Simulation summary

bismuth-IV, -1% [010] uniaxial strain | HSEsol | density of states within about 0.2 eV of the Fermi level: 0.461 states/eV per atom | energy relative to the unstrained cell: 0.384 meV/atom | uniaxial stress, positive in tension: -0.458 GPa
InP (Pm-3m) | DFT (LDA) | density of states within about 0.2 eV of the Fermi level: 0.575 states/eV per atom | mean Fermi velocity: 9.405 10⁵ m/s